Relaxed structures from a DFT study of interstitial Cu at the Sb core of the 30° Shockley partial in AlSb (F-43m)

They can include metastable forms and reference structures, such as a clean host or a free molecule. Learned potentials proposed many of the starting structures, and made any amorphous part.

The defect in the dipole's cell (Al288CuSb288, charge +1), relaxed in r2SCAN:
577
Lattice="23.3494 -21.4254 1.0394 22.1577 21.4254 -0.9375 0 0 17.4789" pbc="T T T"
Sb 13.613 10.244 -0.405
Al 16.153 11.125 -0.268
Al 31.301 11.165 -0.327
Sb 18.724 6.679 -0.217
Sb 26.314 6.675 -0.182
Al 21.254 7.561 -0.181
Al 28.83 7.566 -0.239
Sb 21.23 10.238 -0.196
Sb 28.797 10.241 -0.243
Al 23.756 11.126 -0.191
Sb 16.184 13.809 -0.238
Sb 23.766 13.805 -0.151
Al 18.722 14.693 -0.163
Al 26.287 14.701 -0.182
Al 18.787 4.003 -0.143
Al 26.389 4.001 -0.121
Sb 18.795 17.372 -0.066
Sb 26.333 17.379 -0.095
Al 21.332 18.28 -0.044
Sb 13.986 -0.458 0.122
Al 16.492 0.443 0.073
Al 14.111 -3.133 0.275
Al 29.276 -3.119 0.251
Sb 34.467 -3.914 0.414
Al 11.656 -6.744 0.547
Al 34.448 -6.619 0.52
Sb 11.624 -4.07 0.516
Sb 9.133 -7.6 0.648
Al 6.692 -3.134 0.769
Al 37.025 -3.073 0.908
Sb 6.83 -0.453 0.937
Al 4.35 0.469 1.054
Cu 11.023 -1.236 1.16
Sb 44.891 -0.464 1.166
Al 42.395 0.448 1.238
Sb 4.618 3.139 1.316
Sb 37.198 -0.414 1.379
Al 7.179 4.023 1.381
Sb 7.241 6.702 1.485
Al 37.581 4.077 1.617
Sb 37.624 6.738 1.659
Al 9.796 7.546 1.688
Sb 12.399 3.041 1.811
Sb 35.075 3.253 1.813
Al 32.589 7.624 1.805
Sb 32.57 10.284 1.829
Al 12.346 11.167 1.755
Al 14.936 3.971 1.947
Sb 14.898 6.658 1.863
Sb 30.096 6.681 1.937
Sb 17.425 10.236 1.929
Al 30.163 4.005 2.004
Sb 22.526 6.674 2.011
Al 17.434 7.554 1.954
Al 25.048 7.559 2.002
Sb 25.015 10.234 1.991
Al 19.958 11.123 1.985
Al 27.534 11.123 1.95
Sb 19.979 13.804 2.025
Sb 27.528 13.796 1.991
Al 22.507 14.697 2.041
Sb 32.746 -0.456 2.117
Sb 20.076 3.114 2.06
Sb 27.656 3.108 2.068
Al 22.599 3.999 2.076
Sb 22.567 17.376 2.136
Al 25.092 18.288 2.11
Sb 25.309 -0.457 2.214
Al 20.253 0.445 2.223
Al 27.82 0.435 2.178
Sb 17.753 -0.455 2.266
Al 12.63 0.402 2.312
Sb 20.402 -18.298 2.396
Al 22.922 -17.39 2.353
Sb 22.997 -14.714 2.442
Al 25.526 -13.821 2.448
Al 22.996 -6.688 2.444
Sb 22.934 -4.013 2.367
Al 17.872 -3.127 2.388
Al 25.456 -3.129 2.375
Al 17.976 -13.805 2.506
Sb 17.982 -11.135 2.531
Sb 25.552 -11.143 2.48
Al 28.085 -10.26 2.526
Al 20.499 -10.248 2.482
Sb 20.476 -7.574 2.46
Sb 28.078 -7.581 2.496
Al 15.427 -6.698 2.537
Sb 15.364 -4.025 2.467
Sb 30.569 -4.013 2.476
Al 33.095 -3.08 2.53
Al 30.611 -6.691 2.577
Al 35.057 0.715 2.627
Sb 33.169 -11.181 2.682
Al 12.94 -10.286 2.661
Sb 12.93 -7.626 2.694
Sb 35.718 -7.559 2.736
Al 10.384 -3.17 2.801
Al 7.881 -6.735 2.856
Sb 7.89 -4.072 2.931
Al 38.265 -6.707 2.975
Sb 38.326 -4.026 3.071
Al 8.086 0.468 3.141
Al 40.887 -3.149 3.164
Sb 3.087 -0.452 3.221
Al 0.593 0.459 3.289
Sb 41.151 -0.479 3.404
Al 38.653 0.395 3.518
Sb 10.452 -0.597 3.579
Sb 8.451 3.112 3.572
Sb 38.804 3.095 3.754
Al 11.046 3.902 3.925
Sb 11.066 6.61 3.906
Al 36.371 7.611 3.861
Al 33.874 4.179 4.007
Sb 33.831 6.817 3.997
Al 13.601 7.543 4.021
Sb 13.61 10.241 3.965
Al 31.31 11.135 4.038
Al 28.833 7.566 4.127
Sb 28.797 10.237 4.124
Al 16.147 11.128 4.103
Sb 16.173 13.815 4.135
Sb 16.261 3.1 4.166
Sb 31.43 3.105 4.177
Al 18.788 4 4.226
Al 26.388 3.997 4.246
Sb 18.723 6.675 4.152
Sb 26.318 6.672 4.185
Al 21.252 7.559 4.189
Sb 21.229 10.236 4.172
Al 23.754 11.124 4.179
Sb 23.763 13.803 4.218
Al 18.712 14.694 4.211
Al 26.283 14.698 4.188
Al 31.528 0.408 4.327
Sb 23.876 3.108 4.27
Sb 18.774 17.374 4.316
Sb 26.327 17.377 4.275
Al 21.309 18.281 4.331
Sb 21.541 -0.453 4.406
Sb 29.027 -0.461 4.408
Al 16.494 0.438 4.443
Al 24.046 0.436 4.389
Sb 24.164 -18.289 4.535
Al 26.703 -17.383 4.544
Al 21.663 -3.126 4.542
Sb 14 -0.469 4.511
Al 19.145 -17.4 4.594
Sb 26.784 -14.706 4.637
Al 21.736 -13.822 4.633
Sb 24.265 -7.578 4.638
Al 19.214 -6.692 4.647
Sb 19.152 -4.02 4.57
Sb 26.736 -4.021 4.583
Al 29.263 -3.125 4.627
Sb 19.218 -14.721 4.676
Al 29.326 -13.823 4.704
Sb 21.756 -11.144 4.664
Sb 29.362 -11.139 4.725
Al 16.724 -10.254 4.726
Al 24.281 -10.255 4.661
Sb 16.702 -7.585 4.708
Al 26.794 -6.697 4.667
Al 14.121 -3.14 4.665
Sb 14.217 -11.16 4.821
Al 31.904 -10.255 4.842
Sb 31.92 -7.559 4.786
Sb 34.485 -3.911 4.778
Al 11.671 -6.779 4.905
Al 34.454 -6.618 4.886
Sb 11.657 -4.125 4.916
Sb 9.143 -7.627 5.014
Al 6.683 -3.128 5.143
Al 35.114 0.714 5.242
Al 37.066 -3.106 5.258
Sb 6.808 -0.442 5.309
Al 4.331 0.475 5.426
Sb 44.825 -0.461 5.559
Al 42.325 0.448 5.643
Sb 37.429 -0.48 5.727
Sb 4.612 3.143 5.689
Al 7.176 4.019 5.752
Sb 7.239 6.699 5.858
Al 37.606 4.077 5.953
Sb 37.633 6.735 6.026
Sb 35.116 3.229 6.138
Al 9.794 7.545 6.055
Al 12.344 11.168 6.124
Sb 12.391 3.025 6.181
Sb 14.894 6.651 6.231
Al 32.583 7.625 6.211
Sb 32.57 10.28 6.216
Al 14.935 3.962 6.312
Al 30.152 4.006 6.343
Sb 30.089 6.681 6.307
Al 17.431 7.549 6.321
Sb 17.423 10.231 6.296
Al 27.532 11.112 6.319
Sb 20.086 3.115 6.427
Sb 27.647 3.107 6.438
Al 22.605 3.999 6.445
Sb 22.529 6.673 6.379
Al 25.05 7.556 6.369
Sb 25.013 10.23 6.359
Al 19.956 11.117 6.354
Sb 19.977 13.797 6.391
Sb 27.52 13.782 6.358
Al 22.503 14.692 6.409
Sb 32.961 -0.397 6.475
Sb 22.558 17.371 6.5
Al 25.078 18.285 6.472
Sb 17.805 -0.461 6.606
Sb 25.279 -0.462 6.604
Al 20.291 0.447 6.58
Al 27.779 0.433 6.578
Al 22.906 -17.387 6.728
Sb 22.931 -4.017 6.742
Al 25.452 -3.133 6.749
Al 12.68 0.388 6.699
Sb 20.383 -18.297 6.771
Sb 22.989 -14.711 6.814
Al 25.519 -13.814 6.821
Sb 20.476 -7.576 6.836
Al 22.996 -6.691 6.818
Sb 15.4 -4.049 6.829
Sb 30.593 -3.99 6.842
Al 17.897 -3.133 6.754
Al 17.982 -13.804 6.873
Sb 17.984 -11.135 6.904
Sb 25.551 -11.136 6.851
Al 28.086 -10.251 6.899
Al 20.5 -10.249 6.854
Sb 28.086 -7.57 6.867
Al 15.442 -6.719 6.903
Al 30.622 -6.674 6.945
Al 33.126 -3.047 6.888
Al 12.952 -10.327 7.026
Sb 12.956 -7.68 7.037
Sb 33.167 -11.182 7.051
Sb 35.712 -7.559 7.109
Al 10.398 -3.302 7.148
Al 7.874 -6.759 7.213
Sb 7.872 -4.099 7.295
Al 38.258 -6.704 7.357
Sb 38.306 -4.02 7.469
Al 40.863 -3.138 7.547
Al 7.989 0.476 7.548
Sb 3.061 -0.456 7.576
Al 0.583 0.465 7.644
Sb 10.375 -0.675 7.719
Sb 41.055 -0.46 7.825
Sb 8.459 3.106 7.945
Al 38.547 0.472 7.976
Sb 38.782 3.147 8.142
Al 36.373 7.594 8.236
Al 11.06 3.91 8.296
Sb 11.065 6.614 8.273
Sb 13.61 10.243 8.332
Al 33.87 4.053 8.353
Sb 33.856 6.722 8.359
Al 13.602 7.546 8.387
Al 31.298 11.142 8.408
Sb 16.275 3.108 8.528
Sb 31.393 3.13 8.537
Sb 18.728 6.681 8.52
Al 28.827 7.556 8.501
Sb 21.229 10.237 8.542
Sb 28.793 10.228 8.494
Al 16.151 11.123 8.471
Al 23.753 11.122 8.548
Sb 16.18 13.807 8.501
Al 31.609 0.468 8.618
Sb 23.875 3.108 8.644
Al 18.798 4.006 8.591
Al 26.389 3.998 8.62
Sb 26.312 6.671 8.557
Al 21.256 7.561 8.557
Sb 23.757 13.8 8.587
Al 18.717 14.691 8.577
Al 26.277 14.691 8.553
Sb 26.305 17.367 8.637
Sb 29.1 -0.452 8.746
Sb 18.785 17.371 8.675
Al 21.319 18.279 8.7
Sb 14.112 -0.491 8.814
Sb 21.519 -0.454 8.796
Al 16.57 0.45 8.773
Al 24.023 0.436 8.778
Sb 24.162 -18.285 8.902
Al 26.699 -17.376 8.913
Al 21.661 -3.126 8.918
Al 19.141 -17.392 8.973
Sb 26.781 -14.702 9.006
Al 21.734 -13.819 9.008
Sb 21.757 -11.142 9.038
Al 24.282 -10.252 9.034
Sb 24.269 -7.575 9.01
Al 19.21 -6.694 9.023
Al 26.799 -6.691 9.037
Sb 19.152 -4.021 8.951
Sb 26.745 -4.014 8.952
Al 14.148 -3.169 9.014
Al 29.275 -3.12 8.991
Sb 19.214 -14.714 9.051
Al 29.325 -13.826 9.076
Sb 29.361 -11.142 9.096
Al 16.718 -10.263 9.101
Sb 16.698 -7.593 9.089
Sb 14.209 -11.171 9.207
Al 31.902 -10.256 9.211
Sb 31.915 -7.56 9.157
Al 11.694 -6.871 9.239
Sb 11.717 -4.243 9.221
Sb 34.467 -3.913 9.154
Al 34.447 -6.618 9.259
Sb 9.14 -7.628 9.377
Al 6.655 -3.147 9.499
Al 37.025 -3.072 9.649
Sb 6.701 -0.457 9.678
Al 4.251 0.488 9.793
Sb 44.866 -0.465 9.925
Al 42.375 0.45 9.989
Sb 37.199 -0.413 10.12
Sb 4.609 3.146 10.056
Al 7.185 4.006 10.128
Sb 7.24 6.689 10.23
Al 37.58 4.078 10.365
Sb 37.624 6.738 10.415
Al 9.793 7.545 10.425
Sb 12.441 3.069 10.539
Al 32.588 7.62 10.546
Al 12.345 11.167 10.493
Sb 35.074 3.253 10.555
Sb 14.91 6.678 10.597
Sb 32.571 10.278 10.57
Sb 10.43 -0.675 10.682
Al 14.968 3.998 10.677
Al 30.162 4.003 10.746
Sb 30.095 6.678 10.678
Al 17.445 7.564 10.691
Al 25.048 7.558 10.742
Sb 17.429 10.244 10.668
Sb 25.015 10.232 10.729
Al 19.961 11.126 10.725
Al 27.533 11.117 10.687
Sb 27.526 13.789 10.721
Sb 20.079 3.115 10.799
Sb 27.655 3.107 10.809
Al 22.6 4 10.816
Sb 22.527 6.674 10.75
Sb 19.979 13.806 10.765
Al 22.506 14.696 10.781
Al 25.085 18.283 10.846
Sb 32.746 -0.456 10.858
Al 12.821 0.435 10.931
Al 27.818 0.435 10.923
Sb 22.562 17.375 10.876
Sb 17.757 -0.454 11.005
Sb 25.307 -0.457 10.964
Al 20.255 0.446 10.969
Sb 20.393 -18.297 11.139
Al 22.911 -17.385 11.098
Sb 22.935 -4.014 11.115
Al 17.888 -3.127 11.129
Al 25.457 -3.129 11.119
Sb 22.992 -14.711 11.185
Al 25.52 -13.817 11.194
Sb 25.549 -11.14 11.223
Al 20.499 -10.249 11.227
Sb 20.477 -7.575 11.209
Sb 28.076 -7.579 11.238
Al 22.997 -6.689 11.189
Sb 15.391 -4.04 11.209
Sb 30.568 -4.013 11.217
Al 17.976 -13.805 11.251
Sb 17.982 -11.136 11.28
Al 28.083 -10.256 11.269
Al 15.432 -6.712 11.277
Al 30.61 -6.69 11.318
Al 10.408 -3.282 11.324
Al 33.094 -3.08 11.271
Sb 33.167 -11.182 11.42
Al 12.946 -10.306 11.41
Sb 12.939 -7.652 11.437
Al 35.057 0.715 11.368
Sb 35.717 -7.56 11.476
Al 7.88 -6.75 11.576
Sb 7.891 -4.087 11.636
Al 38.264 -6.707 11.716
Al 8.174 0.445 11.747
Sb 38.325 -4.026 11.812
Al 40.885 -3.149 11.908
Sb 3.067 -0.459 11.978
Al 0.578 0.461 12.045
Sb 41.145 -0.48 12.157
Al 38.648 0.394 12.266
Sb 8.509 3.078 12.295
Sb 38.803 3.093 12.5
Sb 11.076 6.62 12.639
Al 36.366 7.626 12.615
Al 11.088 3.917 12.659
Al 33.873 4.183 12.749
Sb 33.831 6.822 12.741
Sb 13.613 10.248 12.703
Al 13.611 7.551 12.758
Al 16.152 11.133 12.842
Al 31.31 11.143 12.774
Sb 16.262 3.114 12.903
Sb 31.43 3.107 12.918
Sb 18.726 6.678 12.891
Sb 26.319 6.673 12.925
Al 21.255 7.561 12.928
Al 28.833 7.57 12.867
Sb 21.232 10.238 12.911
Sb 28.798 10.241 12.863
Al 23.757 11.127 12.918
Sb 16.176 13.819 12.875
Al 26.291 14.7 12.922
Sb 23.873 3.109 13.012
Al 18.792 4.002 12.964
Al 26.386 3.998 12.987
Sb 23.77 13.806 12.955
Al 18.715 14.696 12.953
Sb 26.344 17.379 13.001
Sb 29.028 -0.461 13.15
Al 24.033 0.438 13.137
Al 31.528 0.41 13.068
Sb 18.78 17.376 13.059
Al 21.317 18.28 13.076
Sb 13.941 -0.473 13.204
Sb 21.525 -0.451 13.16
Al 16.444 0.448 13.151
Sb 24.163 -18.287 13.275
Al 19.143 -17.399 13.339
Al 26.703 -17.383 13.287
Sb 19.148 -4.014 13.321
Sb 26.737 -4.02 13.326
Al 21.66 -3.123 13.288
Sb 19.218 -14.721 13.42
Sb 26.784 -14.707 13.379
Al 21.735 -13.822 13.378
Al 29.327 -13.825 13.444
Sb 21.757 -11.145 13.408
Al 24.281 -10.254 13.405
Sb 24.266 -7.578 13.382
Al 19.208 -6.687 13.393
Al 26.794 -6.695 13.409
Al 14.107 -3.144 13.374
Al 29.263 -3.124 13.368
Sb 29.363 -11.141 13.464
Al 16.72 -10.248 13.473
Sb 16.694 -7.579 13.461
Sb 31.92 -7.56 13.525
Sb 34.485 -3.912 13.518
Sb 14.208 -11.139 13.588
Al 31.905 -10.256 13.582
Al 11.646 -6.723 13.596
Al 34.453 -6.619 13.626
Sb 11.617 -4.051 13.559
Sb 9.137 -7.617 13.745
Al 6.708 -3.141 13.863
Al 37.064 -3.107 14
Sb 6.944 -0.459 13.977
Al 35.112 0.715 13.983
Al 4.43 0.459 14.114
Sb 44.832 -0.462 14.316
Al 42.329 0.447 14.394
Sb 4.639 3.131 14.414
Sb 37.424 -0.482 14.472
Al 7.205 3.997 14.477
Sb 7.252 6.682 14.586
Al 37.605 4.08 14.696
Sb 37.633 6.74 14.77
Al 9.801 7.543 14.794
Sb 12.415 3.07 14.92
Sb 35.116 3.232 14.879
Al 12.346 11.168 14.864
Sb 14.905 6.672 14.972
Sb 30.092 6.69 15.048
Al 32.584 7.64 14.952
Sb 17.43 10.241 15.036
Sb 32.567 10.3 14.958
Al 14.951 3.989 15.055
Al 30.153 4.013 15.083
Sb 22.527 6.672 15.12
Al 17.441 7.561 15.061
Al 25.048 7.557 15.109
Sb 25.014 10.232 15.099
Al 19.963 11.125 15.093
Al 27.533 11.117 15.059
Sb 19.987 13.804 15.131
Sb 27.524 13.789 15.097
Al 22.516 14.699 15.148
Sb 32.961 -0.397 15.214
Sb 20.076 3.115 15.17
Sb 27.649 3.111 15.178
Al 22.599 3.998 15.186
Sb 22.583 17.378 15.239
Al 25.111 18.29 15.209
Sb 25.278 -0.46 15.344
Al 20.235 0.444 15.321
Al 27.778 0.437 15.318
Sb 17.723 -0.448 15.352
Al 12.687 0.434 15.379
Sb 20.387 -18.299 15.512
Al 22.911 -17.39 15.47
Sb 22.929 -4.015 15.485
Al 17.868 -3.12 15.492
Al 25.45 -3.131 15.49
Sb 22.993 -14.714 15.555
Al 17.982 -13.801 15.615
Al 25.521 -13.816 15.563
Sb 17.983 -11.131 15.647
Sb 25.554 -11.138 15.591
Al 28.088 -10.251 15.638
Al 20.5 -10.247 15.596
Sb 20.474 -7.574 15.578
Sb 28.087 -7.57 15.606
Al 15.418 -6.694 15.644
Al 22.994 -6.689 15.559
Sb 15.365 -4.022 15.566
Sb 30.594 -3.991 15.581
Al 33.126 -3.047 15.628
Al 30.624 -6.675 15.685
Sb 33.17 -11.184 15.789
Al 12.928 -10.246 15.773
Sb 12.901 -7.572 15.788
Sb 35.714 -7.559 15.849
Al 10.382 -3.228 15.794
Al 7.876 -6.748 15.951
Sb 7.882 -4.09 16.03
Al 38.259 -6.704 16.097
Sb 38.308 -4.021 16.209
Sb 10.448 -0.646 16.238
Al 40.866 -3.139 16.288
Sb 3.154 -0.451 16.294
Al 8.09 0.473 16.255
Al 0.648 0.456 16.375
Sb 41.054 -0.461 16.568
Al 38.548 0.47 16.716
Sb 8.468 3.111 16.685
Sb 38.786 3.144 16.879
Al 11.059 3.911 17.041
Sb 11.068 6.616 17.015
Al 36.366 7.615 16.968
Al 33.871 4.058 17.092
Sb 33.856 6.729 17.097
Al 13.604 7.547 17.132
Sb 16.26 3.106 17.277
Sb 31.394 3.134 17.275
Al 31.61 0.471 17.356
Sb 23.874 3.109 17.383
Sb 21.503 -0.452 17.523
Sb 29.102 -0.451 17.482
Al 24.011 0.436 17.51
Sb 24.18 -18.291 17.637
Al 26.719 -17.391 17.644
Al 19.144 -17.393 17.712
Sb 26.791 -14.713 17.741
Al 21.737 -13.82 17.746
Sb 24.271 -7.576 17.748
Sb 19.134 -4.013 17.683
Sb 26.747 -4.014 17.69
Al 21.649 -3.124 17.654
Sb 19.218 -14.716 17.789
Al 29.333 -13.831 17.803
Sb 21.76 -11.143 17.775
Sb 29.364 -11.146 17.83
Al 16.713 -10.251 17.837
Al 24.284 -10.252 17.772
Sb 16.685 -7.579 17.822
Al 19.2 -6.687 17.757
Al 26.8 -6.691 17.775
Sb 14.198 -11.142 17.932
Al 31.905 -10.258 17.95
Sb 31.916 -7.562 17.896
